{"formula": "ordered Ga0.5Al0.5Sb", "sg": "P-4m2", "case": "Cr_Al, chemically ordered alloy", "xc": "DD-RSH-CAM", "d_min(Cr–Sb), q = 0 [Å]": 2.68, "Cr displacement from the ideal lattice site, charge state 0 [Å]": 0.08, "d_min(Cr–Sb), q = -1 [Å]": 2.70, "Cr displacement from the ideal lattice site, charge state -1 [Å]": 0.04}